Relaxed structures from a DFT study of Si substituting for Ta at the (10-11) twin boundary in WC-type TaN

They can include metastable forms and reference structures, such as a clean host or a free molecule. Learned potentials proposed many of the starting structures, and made any amorphous part.

A periodic cell (N128SiTa127), relaxed in r2SCAN with the first 32 atoms held:
256
Lattice="5.873 7.6913 0 -5.873 7.6913 0 0 0 31.0727" pbc="T T T"
Ta -2.202 4.762 1.117
Ta 0.734 4.762 1.117
Ta -3.671 8.607 1.117
Ta -0.734 8.608 1.117
Ta 2.202 8.608 1.117
Ta 5.139 8.608 1.117
Ta -2.202 12.453 1.117
Ta 0.734 12.453 1.117
N -0.734 3.055 1.439
N 2.202 3.055 1.439
N -5.139 6.901 1.439
N -2.202 6.9 1.439
N 0.734 6.9 1.439
N 3.671 6.901 1.439
N -0.734 10.746 1.439
N 2.202 10.746 1.439
Ta -0.734 2.701 30.056
Ta -2.202 6.546 30.056
Ta 0.734 6.546 30.056
Ta 3.671 6.547 30.056
Ta -3.671 10.392 30.056
Ta -0.734 10.392 30.056
Ta 2.202 10.392 30.056
Ta 0.734 14.238 30.056
N -2.202 4.237 30.194
N 0.734 4.237 30.194
N -3.671 8.083 30.194
N -0.734 8.083 30.194
N 2.202 8.083 30.194
N 5.139 8.083 30.194
N -2.202 11.928 30.194
N 0.734 11.928 30.194
Ta 0.734 2.596 3.019
Ta -3.671 6.441 3.019
Ta -0.734 6.441 3.019
Ta 2.203 6.441 3.019
Ta -2.202 10.287 3.019
Ta 0.734 10.287 3.019
Ta 3.671 10.287 3.019
Ta -0.734 14.133 3.019
N -2.203 4.799 3.368
N 0.734 4.799 3.368
N -3.671 8.645 3.368
N -0.734 8.644 3.368
N 2.203 8.645 3.368
N 5.139 8.645 3.368
N -2.202 12.49 3.368
N 0.734 12.49 3.368
Ta -0.734 4.287 4.944
Ta 2.203 4.287 4.944
Ta -5.139 8.133 4.945
Ta -2.202 8.131 4.945
Ta 0.735 8.131 4.945
Ta 3.671 8.133 4.945
Ta -0.734 11.977 4.944
Ta 2.202 11.978 4.944
N 0.735 2.646 5.26
N -3.671 6.492 5.26
N -0.734 6.492 5.259
N 2.203 6.492 5.26
N -2.201 10.336 5.259
N 0.734 10.336 5.259
N 3.671 10.337 5.26
N -0.734 14.183 5.26
Ta -0.734 2.131 6.852
Ta -2.203 5.975 6.853
Ta 0.735 5.975 6.853
Ta 3.672 5.975 6.852
Ta -3.67 9.819 6.851
Ta -0.734 9.815 6.853
Ta 2.203 9.819 6.851
Ta 0.734 13.667 6.852
N -0.734 4.337 7.164
N 2.207 4.333 7.166
N -5.14 8.179 7.174
N -2.201 8.175 7.174
N 0.734 8.175 7.174
N 3.673 8.179 7.174
N -0.734 12.022 7.167
N 2.199 12.025 7.166
Ta -2.211 3.82 8.759
Ta 0.745 3.82 8.759
Ta -0.733 7.649 8.771
Ta -3.675 7.666 8.768
Ta 2.209 7.666 8.768
Ta 5.14 7.665 8.766
Ta -2.197 11.502 8.756
Ta 0.731 11.502 8.756
N -0.733 2.177 9.084
N -2.203 6.018 9.08
N 0.737 6.018 9.08
N 3.678 6.024 9.075
N -3.67 9.861 9.079
N -0.733 9.856 9.08
N 2.203 9.861 9.079
N 0.729 13.715 9.075
Ta 0.712 1.685 10.693
Ta -3.675 5.493 10.655
Ta -0.733 5.457 10.698
Ta 2.209 5.493 10.655
Ta -2.209 9.34 10.668
Ta 0.743 9.34 10.668
Ta 3.695 9.376 10.693
Ta -0.733 13.185 10.667
N -2.27 3.904 10.9
N 0.804 3.904 10.9
N -3.683 7.719 10.988
N -0.733 7.703 10.99
N 2.217 7.719 10.988
N 5.14 7.708 10.996
N -2.198 11.545 10.988
N 0.732 11.545 10.988
Ta 2.169 3.345 12.564
Ta -5.139 7.174 12.583
Ta -2.197 7.188 12.575
Ta 0.731 7.188 12.575
Ta 3.673 7.174 12.583
Ta -0.733 11.025 12.575
Ta 2.238 11.037 12.564
Si -0.732 2.96 12.818
N -3.665 5.53 12.906
N 2.199 5.53 12.906
N -0.733 5.629 12.891
N -2.213 9.387 12.912
N 0.747 9.387 12.912
N -0.733 13.215 12.917
N 0.717 1.649 12.972
N 3.691 9.341 12.972
Ta -2.173 4.965 14.457
Ta 0.708 4.964 14.457
Ta 3.657 4.973 14.516
Ta -3.667 8.825 14.529
Ta -0.733 8.841 14.52
Ta 2.202 8.825 14.529
Ta 0.75 12.664 14.516
Ta -0.733 1.065 14.587
N -0.733 3.355 14.596
N 2.191 3.442 14.648
N 2.217 11.133 14.648
N -5.114 7.258 14.667
N -2.199 7.305 14.657
N 0.733 7.305 14.657
N 3.649 7.258 14.667
N -0.733 11.143 14.654
Ta -0.733 2.921 16.64
Ta 2.206 2.919 16.649
Ta -2.202 6.739 16.629
Ta 0.737 6.739 16.629
Ta 2.203 10.61 16.649
Ta -5.136 6.754 16.66
Ta 3.671 6.754 16.66
Ta -0.732 10.601 16.65
N -2.196 4.61 16.98
N 0.731 4.61 16.98
N -3.667 8.464 16.971
N -0.733 8.461 16.973
N 2.202 8.464 16.972
N 5.141 8.465 16.965
N -2.203 12.309 16.974
N 0.738 12.309 16.975
Ta 0.737 1.24 18.55
Ta -2.2 8.924 18.547
Ta 0.735 8.924 18.546
Ta 3.671 8.931 18.55
Ta -3.666 5.081 18.552
Ta -0.733 5.08 18.553
Ta 2.201 5.081 18.552
Ta -0.733 12.772 18.553
N -0.733 2.88 18.903
N -5.137 6.727 18.903
N -2.201 6.722 18.898
N 0.735 6.722 18.898
N 3.672 6.727 18.903
N -3.669 10.569 18.901
N -0.733 10.568 18.9
N 2.203 10.569 18.901
Ta -2.201 3.396 20.477
Ta 0.735 3.396 20.477
Ta -3.669 7.242 20.475
Ta -0.733 7.241 20.474
Ta 2.203 7.242 20.475
Ta 5.14 7.243 20.476
Ta -2.201 11.087 20.474
Ta 0.736 11.087 20.475
N 0.736 1.192 20.792
N -3.669 5.038 20.793
N -0.733 5.037 20.793
N 2.203 5.038 20.793
N -2.201 8.883 20.791
N 0.735 8.883 20.791
N 3.672 8.883 20.792
N -0.733 12.729 20.793
Ta -0.733 1.714 22.383
Ta -2.201 5.559 22.383
Ta 0.735 5.559 22.383
Ta 3.672 5.559 22.382
Ta -3.669 9.405 22.383
Ta -0.733 9.405 22.382
Ta 2.203 9.405 22.383
Ta 0.735 13.251 22.382
N -2.201 3.356 22.704
N 0.735 3.356 22.704
N -3.67 7.202 22.703
N -0.733 7.202 22.703
N 2.203 7.202 22.703
N 5.14 7.203 22.703
N -2.201 11.048 22.703
N 0.735 11.048 22.703
Ta -0.733 3.878 24.293
Ta 2.203 3.878 24.292
Ta -5.138 7.724 24.292
Ta -2.202 7.724 24.292
Ta 0.735 7.724 24.292
Ta 3.671 7.724 24.292
Ta -0.733 11.569 24.292
Ta 2.203 11.569 24.292
N -0.733 1.674 24.612
N -2.202 5.52 24.612
N 0.735 5.52 24.612
N 3.671 5.52 24.612
N -3.67 9.366 24.612
N -0.733 9.366 24.611
N 2.203 9.366 24.612
N 0.735 13.211 24.612
Ta 0.735 2.199 26.201
Ta -3.67 6.044 26.201
Ta -0.734 6.045 26.201
Ta 2.203 6.045 26.201
Ta -2.202 9.89 26.201
Ta 0.735 9.89 26.201
Ta 3.671 9.89 26.201
Ta -0.734 13.736 26.201
N -0.734 3.837 26.521
N 2.203 3.837 26.521
N -5.138 7.682 26.521
N -2.202 7.683 26.521
N 0.734 7.682 26.521
N 3.671 7.682 26.521
N -0.734 11.528 26.521
N 2.203 11.528 26.521
Ta -2.202 4.354 28.114
Ta 0.734 4.354 28.114
Ta -3.67 8.2 28.114
Ta -0.734 8.2 28.114
Ta 2.203 8.2 28.114
Ta 5.139 8.2 28.114
Ta -2.202 12.045 28.114
Ta 0.734 12.045 28.114
N 0.734 2.158 28.448
N -3.67 6.003 28.449
N -0.734 6.003 28.449
N 2.203 6.003 28.449
N -2.202 9.849 28.448
N 0.734 9.849 28.448
N 3.671 9.849 28.448
N -0.734 13.695 28.449

A periodic cell (N128SiTa127), relaxed in r2SCAN with the first 32 atoms held:
256
Lattice="5.873 7.6913 0 -5.873 7.6913 0 0 0 31.0727" pbc="T T T"
Ta -2.202 4.762 1.117
Ta 0.734 4.762 1.117
Ta -3.671 8.607 1.117
Ta -0.734 8.608 1.117
Ta 2.202 8.608 1.117
Ta 5.139 8.608 1.117
Ta -2.202 12.453 1.117
Ta 0.734 12.453 1.117
N -0.734 3.055 1.439
N 2.202 3.055 1.439
N -5.139 6.901 1.439
N -2.202 6.9 1.439
N 0.734 6.9 1.439
N 3.671 6.901 1.439
N -0.734 10.746 1.439
N 2.202 10.746 1.439
Ta -0.734 2.701 30.056
Ta -2.202 6.546 30.056
Ta 0.734 6.546 30.056
Ta 3.671 6.547 30.056
Ta -3.671 10.392 30.056
Ta -0.734 10.392 30.056
Ta 2.202 10.392 30.056
Ta 0.734 14.238 30.056
N -2.202 4.237 30.194
N 0.734 4.237 30.194
N -3.671 8.083 30.194
N -0.734 8.083 30.194
N 2.202 8.083 30.194
N 5.139 8.083 30.194
N -2.202 11.928 30.194
N 0.734 11.928 30.194
Ta 0.734 2.59 3.019
Ta -3.671 6.435 3.018
Ta -0.734 6.435 3.019
Ta 2.202 6.435 3.018
Ta -2.203 10.281 3.018
Ta 0.734 10.281 3.019
Ta 3.671 10.281 3.019
Ta -0.734 14.127 3.018
N -2.202 4.792 3.368
N 0.734 4.792 3.369
N -3.671 8.638 3.368
N -0.734 8.638 3.368
N 2.202 8.638 3.368
N 5.139 8.638 3.368
N -2.202 12.484 3.368
N 0.734 12.483 3.369
Ta -0.734 4.274 4.943
Ta 2.203 4.274 4.943
Ta -5.139 8.12 4.943
Ta -2.202 8.12 4.943
Ta 0.734 8.119 4.943
Ta 3.671 8.119 4.943
Ta -0.734 11.965 4.943
Ta 2.203 11.965 4.943
N 0.734 2.632 5.26
N -3.67 6.478 5.26
N -0.734 6.478 5.26
N 2.203 6.478 5.26
N -2.202 10.324 5.26
N 0.734 10.324 5.26
N 3.671 10.324 5.26
N -0.734 14.169 5.26
Ta -0.734 2.11 6.851
Ta -2.202 5.955 6.851
Ta 0.735 5.955 6.851
Ta 3.671 5.955 6.851
Ta -3.67 9.802 6.851
Ta -0.734 9.801 6.851
Ta 2.203 9.801 6.851
Ta 0.734 13.647 6.85
N -0.733 4.312 7.171
N 2.202 4.312 7.171
N -5.139 8.158 7.17
N -2.202 8.158 7.17
N 0.734 8.158 7.171
N 3.671 8.158 7.171
N -0.734 12.004 7.17
N 2.203 12.004 7.17
Ta -2.201 3.79 8.76
Ta 0.735 3.791 8.762
Ta -3.67 7.636 8.76
Ta -0.734 7.635 8.761
Ta 2.203 7.635 8.761
Ta 5.139 7.636 8.76
Ta -2.203 11.481 8.76
Ta 0.735 11.481 8.759
N -0.733 2.148 9.08
N -2.201 5.993 9.079
N 0.735 5.993 9.081
N 3.67 5.993 9.079
N -3.67 9.84 9.08
N -0.734 9.838 9.079
N 2.203 9.838 9.079
N 0.735 13.685 9.077
Ta 0.735 1.627 10.671
Ta -3.669 5.467 10.666
Ta -0.733 5.467 10.672
Ta 2.203 5.467 10.672
Ta -2.203 9.314 10.669
Ta 0.735 9.313 10.668
Ta 3.672 9.314 10.669
Ta -0.735 13.159 10.666
N -2.199 3.829 10.989
N 0.735 3.831 10.994
N -3.669 7.678 10.986
N -0.733 7.675 10.988
N 2.203 7.675 10.988
N 5.139 7.678 10.986
N -2.204 11.521 10.989
N 0.735 11.52 10.984
Ta -0.732 3.313 12.592
Ta 2.202 3.313 12.592
Ta -5.138 7.159 12.567
Ta -2.2 7.158 12.581
Ta 0.735 7.156 12.583
Ta 3.671 7.158 12.581
Ta -0.737 11 12.575
Ta 2.207 11 12.575
N 0.735 1.667 12.918
N -3.668 5.506 12.907
N -0.732 5.506 12.924
N 2.202 5.506 12.924
N -2.202 9.352 12.915
N 0.735 9.352 12.911
N 3.672 9.352 12.915
N -0.735 13.197 12.907
Ta -0.734 1.122 14.531
Ta -2.202 4.965 14.533
Ta 0.735 4.965 14.538
Ta 3.672 4.965 14.533
Ta -3.669 8.814 14.531
Ta -0.733 8.812 14.519
Ta 2.203 8.812 14.519
Ta 0.735 12.637 14.489
N -5.138 7.265 14.623
N -0.735 3.424 14.685
N 2.205 3.423 14.685
N -2.197 7.271 14.655
N 0.735 7.273 14.661
N 3.668 7.271 14.655
N -0.737 11.11 14.654
N 2.208 11.111 14.654
Ta 0.736 14.384 16.579
Ta -0.692 2.917 16.705
Ta 2.163 2.916 16.705
Ta -2.206 6.778 16.655
Ta 0.736 6.786 16.66
Ta 3.678 6.778 16.655
Ta -0.747 10.61 16.657
Ta 2.218 10.61 16.657
N -3.719 8.422 16.935
N 5.19 8.422 16.934
N -2.199 4.639 16.963
N 0.736 4.644 16.976
N -0.751 8.486 16.986
N 2.223 8.486 16.986
N -2.202 12.331 16.963
N 0.736 12.281 16.968
Si -5.138 8.63 18.274
Ta -3.675 5.099 18.547
Ta -0.727 12.791 18.546
Ta -0.744 5.114 18.559
Ta 2.216 5.114 18.558
Ta -2.255 8.961 18.559
Ta 0.736 8.955 18.554
Ta 3.726 8.961 18.559
N 0.736 14.402 18.833
N -0.801 3.005 18.93
N 2.272 3.005 18.93
N -2.217 6.761 18.899
N 0.736 6.762 18.907
N 3.689 6.761 18.899
N -0.731 10.592 18.898
N 2.202 10.592 18.898
Ta 0.736 3.393 20.446
Ta -3.696 7.309 20.448
Ta 5.166 7.309 20.447
Ta -2.206 3.438 20.472
Ta -0.74 7.274 20.471
Ta 2.211 7.274 20.471
Ta -2.197 11.129 20.472
Ta 0.735 11.118 20.474
N -3.677 5.085 20.785
N -0.737 5.072 20.79
N 2.208 5.072 20.79
N -2.208 8.916 20.788
N 0.735 8.912 20.789
N 3.679 8.917 20.788
N -0.725 12.776 20.785
N 0.736 1.248 20.916
Ta -0.727 1.742 22.392
Ta -2.209 5.593 22.374
Ta 0.735 5.578 22.37
Ta 3.679 5.593 22.374
Ta -3.676 9.433 22.392
Ta -0.733 9.433 22.38
Ta 2.204 9.433 22.38
Ta 0.735 13.287 22.373
N -2.205 3.392 22.707
N 0.735 3.385 22.702
N -3.669 7.228 22.703
N -0.734 7.227 22.698
N 2.204 7.227 22.698
N 5.139 7.229 22.703
N -2.198 11.083 22.707
N 0.735 11.078 22.701
Ta -0.735 3.901 24.289
Ta 2.205 3.901 24.29
Ta -5.138 7.743 24.296
Ta -2.201 7.745 24.291
Ta 0.735 7.744 24.287
Ta 3.671 7.745 24.291
Ta -0.733 11.593 24.288
Ta 2.203 11.593 24.288
N -0.734 1.697 24.617
N -2.203 5.541 24.61
N 0.735 5.542 24.607
N 3.672 5.541 24.61
N -3.669 9.388 24.617
N -0.733 9.386 24.611
N 2.202 9.387 24.611
N 0.735 13.232 24.61
Ta 0.735 2.214 26.201
Ta -3.67 6.058 26.2
Ta -0.734 6.059 26.199
Ta 2.203 6.059 26.199
Ta -2.202 9.905 26.2
Ta 0.735 9.904 26.199
Ta 3.671 9.905 26.2
Ta -0.734 13.75 26.2
N -0.734 3.851 26.522
N 2.203 3.851 26.522
N -5.138 7.695 26.524
N -2.202 7.696 26.522
N 0.735 7.696 26.52
N 3.671 7.696 26.522
N -0.733 11.541 26.521
N 2.202 11.541 26.521
Ta -2.202 4.362 28.113
Ta 0.734 4.362 28.113
Ta -3.67 8.207 28.114
Ta -0.734 8.207 28.113
Ta 2.202 8.207 28.113
Ta 5.139 8.207 28.113
Ta -2.202 12.053 28.113
Ta 0.734 12.053 28.113
N 0.734 2.164 28.449
N -3.67 6.009 28.449
N -0.734 6.009 28.448
N 2.203 6.009 28.448
N -2.202 9.855 28.449
N 0.734 9.855 28.448
N 3.671 9.855 28.449
N -0.734 13.701 28.449

A periodic cell (N128SiTa127), relaxed in r2SCAN with the first 32 atoms held:
256
Lattice="5.873 7.6913 0 -5.873 7.6913 0 0 0 31.0727" pbc="T T T"
Ta -2.202 4.762 1.117
Ta 0.734 4.762 1.117
Ta -3.671 8.607 1.117
Ta -0.734 8.608 1.117
Ta 2.202 8.608 1.117
Ta 5.139 8.608 1.117
Ta -2.202 12.453 1.117
Ta 0.734 12.453 1.117
N -0.734 3.055 1.439
N 2.202 3.055 1.439
N -5.139 6.901 1.439
N -2.202 6.9 1.439
N 0.734 6.9 1.439
N 3.671 6.901 1.439
N -0.734 10.746 1.439
N 2.202 10.746 1.439
Ta -0.734 2.701 30.056
Ta -2.202 6.546 30.056
Ta 0.734 6.546 30.056
Ta 3.671 6.547 30.056
Ta -3.671 10.392 30.056
Ta -0.734 10.392 30.056
Ta 2.202 10.392 30.056
Ta 0.734 14.238 30.056
N -2.202 4.237 30.194
N 0.734 4.237 30.194
N -3.671 8.083 30.194
N -0.734 8.083 30.194
N 2.202 8.083 30.194
N 5.139 8.083 30.194
N -2.202 11.928 30.194
N 0.734 11.928 30.194
Ta 0.734 2.59 3.019
Ta -3.671 6.435 3.019
Ta -0.734 6.435 3.019
Ta 2.202 6.435 3.019
Ta -2.203 10.281 3.019
Ta 0.734 10.281 3.02
Ta 3.671 10.281 3.019
Ta -0.734 14.127 3.019
N -2.202 4.792 3.369
N 0.734 4.792 3.369
N -3.671 8.638 3.369
N -0.734 8.638 3.369
N 2.202 8.638 3.369
N 5.139 8.638 3.369
N -2.202 12.484 3.369
N 0.734 12.484 3.369
Ta -0.734 4.274 4.945
Ta 2.202 4.274 4.945
Ta -5.139 8.12 4.945
Ta -2.202 8.12 4.945
Ta 0.734 8.12 4.945
Ta 3.671 8.12 4.945
Ta -0.734 11.965 4.944
Ta 2.203 11.966 4.945
N 0.734 2.633 5.262
N -3.67 6.478 5.262
N -0.734 6.478 5.262
N 2.202 6.478 5.262
N -2.202 10.324 5.262
N 0.735 10.324 5.262
N 3.671 10.324 5.262
N -0.734 14.17 5.261
Ta -0.734 2.111 6.853
Ta -2.202 5.956 6.854
Ta 0.734 5.956 6.854
Ta 3.671 5.956 6.852
Ta -3.671 9.802 6.853
Ta -0.734 9.801 6.853
Ta 2.203 9.802 6.853
Ta 0.735 13.648 6.852
N -0.734 4.313 7.174
N 2.202 4.313 7.173
N -5.139 8.159 7.173
N -2.202 8.158 7.173
N 0.735 8.158 7.173
N 3.671 8.159 7.173
N -0.734 12.004 7.172
N 2.204 12.004 7.173
Ta -2.201 3.79 8.765
Ta 0.734 3.79 8.765
Ta -3.67 7.636 8.763
Ta -0.734 7.634 8.764
Ta 2.203 7.636 8.763
Ta 5.139 7.638 8.763
Ta -2.202 11.482 8.762
Ta 0.735 11.482 8.762
N -0.734 2.15 9.085
N -2.2 5.993 9.084
N 0.733 5.993 9.084
N 3.671 5.995 9.08
N -3.672 9.84 9.083
N -0.734 9.839 9.08
N 2.205 9.84 9.083
N 0.735 13.686 9.08
Ta 0.733 1.627 10.676
Ta -3.668 5.469 10.672
Ta -0.733 5.463 10.68
Ta 2.201 5.469 10.672
Ta -2.202 9.315 10.67
Ta 0.735 9.315 10.67
Ta 3.674 9.319 10.676
Ta -0.733 13.161 10.667
N -2.196 3.828 11.003
N 0.729 3.828 11.003
N -3.669 7.678 10.989
N -0.733 7.674 10.99
N 2.202 7.678 10.989
N 5.14 7.679 10.987
N -2.203 11.523 10.987
N 0.736 11.523 10.987
Ta -0.733 3.31 12.632
Ta 2.199 3.314 12.581
Ta -5.136 7.158 12.577
Ta -2.2 7.155 12.583
Ta 0.734 7.155 12.583
Ta 3.669 7.159 12.577
Ta -0.733 11.007 12.576
Ta 2.207 11.006 12.581
N 0.735 1.66 12.926
N -3.669 5.506 12.917
N -0.733 5.5 12.939
N 2.202 5.506 12.917
N -2.201 9.355 12.909
N 0.734 9.355 12.91
N 3.672 9.352 12.927
N -0.733 13.198 12.909
Ta -0.733 1.085 14.506
Ta -2.199 4.965 14.549
Ta 0.733 4.966 14.549
Ta 3.668 4.969 14.518
Ta -3.657 8.815 14.522
Ta -0.733 8.818 14.514
Ta 2.191 8.815 14.523
Ta 0.738 12.66 14.518
N 2.2 3.426 14.656
N -5.133 7.263 14.651
N -2.198 7.272 14.656
N 0.732 7.272 14.656
N 3.667 7.263 14.65
N -0.733 11.122 14.651
N 2.207 11.117 14.656
N -0.733 3.437 14.816
Si -0.734 2.686 16.591
Ta 2.122 2.965 16.646
Ta -5.148 6.777 16.647
Ta 3.682 6.777 16.647
Ta -0.733 10.637 16.647
Ta 2.286 10.657 16.646
Ta -2.213 6.81 16.655
Ta 0.748 6.81 16.655
N 5.14 8.388 16.924
N -2.245 4.741 16.966
N 0.78 4.741 16.966
N -3.699 8.521 16.958
N -0.733 8.517 16.974
N 2.233 8.521 16.957
N -2.206 12.329 16.96
N 0.74 12.329 16.96
Ta 0.715 1.288 18.541
Ta -3.67 5.128 18.543
Ta -0.733 5.093 18.505
Ta 2.205 5.128 18.543
Ta -2.212 8.975 18.543
Ta 0.747 8.975 18.543
Ta 3.692 8.979 18.541
Ta -0.733 12.801 18.549
N 2.191 2.916 18.896
N -5.141 6.768 18.896
N -2.204 6.77 18.892
N 0.738 6.771 18.892
N 3.675 6.768 18.896
N -0.733 10.606 18.893
N 2.217 10.608 18.896
N -0.733 2.938 18.977
Ta -2.196 3.43 20.475
Ta 0.73 3.43 20.475
Ta -3.672 7.278 20.467
Ta -0.733 7.269 20.46
Ta 2.206 7.278 20.467
Ta 5.14 7.278 20.467
Ta -2.203 11.12 20.47
Ta 0.737 11.12 20.47
N 0.735 1.225 20.785
N -3.67 5.075 20.791
N -0.733 5.074 20.784
N 2.204 5.075 20.791
N -2.202 8.915 20.784
N 0.736 8.915 20.784
N 3.672 8.916 20.785
N -0.733 12.762 20.788
Ta -0.733 1.74 22.382
Ta -2.202 5.588 22.377
Ta 0.735 5.588 22.377
Ta 3.671 5.587 22.377
Ta -3.67 9.432 22.379
Ta -0.733 9.431 22.376
Ta 2.203 9.432 22.379
Ta 0.735 13.278 22.377
N -2.202 3.384 22.702
N 0.735 3.384 22.702
N -3.67 7.229 22.699
N -0.733 7.229 22.695
N 2.204 7.229 22.698
N 5.14 7.228 22.699
N -2.201 11.074 22.699
N 0.735 11.074 22.699
Ta -0.734 3.899 24.29
Ta 2.203 3.899 24.289
Ta -5.138 7.744 24.289
Ta -2.201 7.744 24.288
Ta 0.735 7.744 24.288
Ta 3.671 7.744 24.289
Ta -0.733 11.59 24.288
Ta 2.203 11.59 24.289
N -0.734 1.694 24.61
N -2.202 5.54 24.609
N 0.735 5.54 24.609
N 3.671 5.54 24.608
N -3.67 9.385 24.609
N -0.734 9.385 24.608
N 2.203 9.385 24.609
N 0.735 13.231 24.608
Ta 0.735 2.212 26.199
Ta -3.67 6.058 26.199
Ta -0.734 6.058 26.199
Ta 2.203 6.058 26.199
Ta -2.202 9.904 26.199
Ta 0.734 9.904 26.199
Ta 3.671 9.904 26.199
Ta -0.734 13.749 26.199
N -0.734 3.85 26.52
N 2.203 3.85 26.52
N -5.139 7.695 26.52
N -2.202 7.695 26.519
N 0.734 7.695 26.519
N 3.671 7.695 26.52
N -0.734 11.541 26.519
N 2.203 11.541 26.52
Ta -2.202 4.361 28.113
Ta 0.734 4.361 28.113
Ta -3.67 8.207 28.113
Ta -0.734 8.207 28.113
Ta 2.202 8.207 28.113
Ta 5.139 8.207 28.113
Ta -2.202 12.052 28.113
Ta 0.734 12.052 28.113
N 0.734 2.163 28.447
N -3.67 6.009 28.447
N -0.734 6.009 28.447
N 2.203 6.009 28.447
N -2.202 9.855 28.447
N 0.734 9.855 28.447
N 3.671 9.855 28.447
N -0.734 13.7 28.447
